Within r2SCAN+rVV10, a random alloy of PtSe1.257S0.743 [P-3m1] is found to have a mixing enthalpy ΔH_mix of 7.0 meV/atom, an interaction parameter Ω of 0.045 eV per shared site, a theoretical density of 8.62 g/cc and an excess volume over the linear Vegard interpolation between end members of 1.0 %.